Computed values

PET-OMAD-S (machine-learned potential) predicts that YRu3Si2 (space group P6/mmm) (-1% biaxial strain in the (0001) plane) has a strain energy of 1.945 meV/atom and an average in-plane stress (σ_xx + σ_yy)/2 (tensile > 0) of -2.050 GPa.

SevenNet-l3i5 (machine-learned potential) predicts that TiNiCu2Al8 (space group P422) (-1.2% biaxial strain in the (110) plane) has a strain energy of 1.408 meV/atom and an average in-plane stress (σ_xx + σ_yy)/2 (tensile > 0) of -1.214 GPa.

PBE predicts that zinc-blende CdS (space group F-43m) (-1.5% biaxial strain in the (110) plane) has a strain energy of 3.326 meV/atom and an average in-plane stress (σ_xx + σ_yy)/2 (tensile > 0) of -1.277 GPa.

SevenNet-l3i5 (machine-learned potential) predicts that Mn3Ni3Sn2 (space group Amm2) (+1.2% biaxial strain in the (001) plane) has a strain energy of 2.084 meV/atom and an average in-plane stress (σ_xx + σ_yy)/2 (tensile > 0) of 2.022 GPa.

PET-MAD-S 1.6 (machine-learned potential) predicts that trirutile MgTa2O6 (+2.4% uniaxial strain along [001]) has a strain energy of 6.045 meV/atom and a uniaxial stress (+ tensile, − compressive) of 7.136 GPa.

PET-OMAD-S (machine-learned potential) gives Pb4SnS5 (space group Immm) (+6.75% shear strain between [100] and [001]) a strain energy of 23.12 meV/atom and a shear stress of 4.380 GPa.

PBE gives zinc-blende InP (+1% biaxial strain in the (001) plane) a strain energy of 1.353 meV/atom and an average in-plane stress (σ_xx + σ_yy)/2 (tensile > 0) of 0.822 GPa.

Buckingham (force field) gives TiO2 (anatase) (-1.2% biaxial strain in the (001) plane) a strain energy of 4.459 meV/atom and an average in-plane stress (σ_xx + σ_yy)/2 (tensile > 0) of -5.311 GPa.

LDA predicts that Ba2AgAuBi2 (space group P-6m2) (-3% uniaxial strain along [0001]) has a strain energy of 4.006 meV/atom and a uniaxial stress (+ tensile, − compressive) of -1.271 GPa.

PET-OMAD-S+D3(BJ) (machine-learned potential) predicts that demicheleite-(Br) (BiSBr) (-4.5% biaxial strain in the (100) plane) has a strain energy of 27.36 meV/atom and an average in-plane stress (σ_xx + σ_yy)/2 (tensile > 0) of -4.374 GPa.

PET-MAD-S 1.6 (machine-learned potential) predicts that CoCuSn2 (space group P-6m2) (-2% uniaxial strain along [11-20]) has a strain energy of 1.050 meV/atom and a uniaxial stress (+ tensile, − compressive) of -1.039 GPa.

PBE gives LiTaO3 (space group C2/c) (-2% biaxial strain in the (100) plane) a strain energy of 4.200 meV/atom and an average in-plane stress (σ_xx + σ_yy)/2 (tensile > 0) of -2.507 GPa.

PET-OMat-S (machine-learned potential) gives sulvanite-type Cu3TaSe4 (-1.5% uniaxial strain along [111], other dimensions held) a strain energy of 0.872 meV/atom and a uniaxial stress (+ tensile, − compressive) of -0.821 GPa.

PET-MAD-S 1.6 (machine-learned potential) predicts that InGa2Al2P5 (space group R3m) (-3% biaxial strain in the (11-20) plane) has a strain energy of 20.02 meV/atom and an average in-plane stress (σ_xx + σ_yy)/2 (tensile > 0) of -5.201 GPa.

PET-OMAD-S (machine-learned potential) gives YSc6InN8 (space group Cmmm) (+1.5% biaxial strain in the (001) plane) a strain energy of 6.866 meV/atom and an average in-plane stress (σ_xx + σ_yy)/2 (tensile > 0) of 6.155 GPa.

PET-OMAD-S (machine-learned potential) gives Cu2Sb (space group P4/nmm) (-0.75% biaxial strain in the (001) plane) a strain energy of 0.706 meV/atom and an average in-plane stress (σ_xx + σ_yy)/2 (tensile > 0) of -0.970 GPa.

PET-MAD-S 1.6 (machine-learned potential) gives Rh2Al5 (space group P63/mmc) (+1% biaxial strain in the (10-10) plane) a strain energy of 2.351 meV/atom and an average in-plane stress (σ_xx + σ_yy)/2 (tensile > 0) of 2.420 GPa.

SevenNet-0 (machine-learned potential) gives InAlN2 (space group P3m1) (+1.5% biaxial strain in the (0001) plane) a strain energy of 5.897 meV/atom and an average in-plane stress (σ_xx + σ_yy)/2 (tensile > 0) of 4.607 GPa.

PBE gives InGaZnO4 (space group R3m) (+2.4% biaxial strain in the (0001) plane) a strain energy of 9.453 meV/atom and an average in-plane stress (σ_xx + σ_yy)/2 (tensile > 0) of 4.910 GPa.

SevenNet-0 (machine-learned potential) gives ordered Mg0.5Zn0.5O (space group Cm) (+1% biaxial strain in the (010) plane) a strain energy of 1.348 meV/atom and an average in-plane stress (σ_xx + σ_yy)/2 (tensile > 0) of 1.766 GPa.

PBE predicts that TiWO5 (space group Pmn21) (-1% uniaxial strain along [010]) has a strain energy of 0.618 meV/atom and a uniaxial stress (+ tensile, − compressive) of -1.512 GPa.

GFN1-xTB (tight binding) gives ordered Ge0.375Si0.625 (space group Cm) (+3% biaxial strain in the (100) plane, other dimensions held) a strain energy of 21.45 meV/atom and an average in-plane stress (σ_xx + σ_yy)/2 (tensile > 0) of 4.378 GPa.

PET-MAD-S 1.6 (machine-learned potential) predicts that monoclinic Cd3TeO6 (+1% biaxial strain in the (001) plane) has a strain energy of 1.658 meV/atom and an average in-plane stress (σ_xx + σ_yy)/2 (tensile > 0) of 2.121 GPa.

SevenNet-l3i5 (machine-learned potential) predicts that MgZn3Cd2O6 (space group Cm) (+2% biaxial strain in the (100) plane) has a strain energy of 4.614 meV/atom and an average in-plane stress (σ_xx + σ_yy)/2 (tensile > 0) of 2.685 GPa.

r²SCAN+rVV10 predicts that PbBr2 (space group Cmce) (+3% biaxial strain in the (001) plane) has a strain energy of 5.421 meV/atom and an average in-plane stress (σ_xx + σ_yy)/2 (tensile > 0) of 0.807 GPa.

GFN1-xTB (tight binding) predicts that beta-Ga2O3 (space group C2/m) (+1.5% biaxial strain in the (010) plane) has a strain energy of 3.723 meV/atom and an average in-plane stress (σ_xx + σ_yy)/2 (tensile > 0) of 3.468 GPa.

MACE-MPA-0 (machine-learned potential) predicts that Y2TaNbO8 (space group C2) (-3% uniaxial strain along [010]) has a strain energy of 6.534 meV/atom and a uniaxial stress (+ tensile, − compressive) of -5.654 GPa.

PET-OMat-S (machine-learned potential) gives Ni2CuSn (space group Amm2) (+2.25% shear strain between [010] and [001]) a strain energy of 1.002 meV/atom and a shear stress of 1.069 GPa.

PET-MAD-S 1.6+D3(BJ) (machine-learned potential) gives Ba3Si4 (space group P42/mnm) (+1.5% biaxial strain in the (110) plane) a strain energy of 3.260 meV/atom and an average in-plane stress (σ_xx + σ_yy)/2 (tensile > 0) of 1.124 GPa.

MACE-MPA-0 (machine-learned potential) predicts that L10 TiGa (+1.2% uniaxial strain along [001]) has a strain energy of 0.758 meV/atom and a uniaxial stress (+ tensile, − compressive) of 1.301 GPa.

PET-OMat-S (machine-learned potential) gives K2Ge2Se5 (space group P21/m) (+2.25% shear strain between [001] and [010]) (remark: doubtful) a strain energy of 0.116 meV/atom and a shear stress of 0.059 GPa.

PBE+D3(BJ) predicts that SnPtS4 (space group P3m1) (-2.4% uniaxial strain along [11-20]) has a strain energy of 5.341 meV/atom and a uniaxial stress (+ tensile, − compressive) of -3.453 GPa.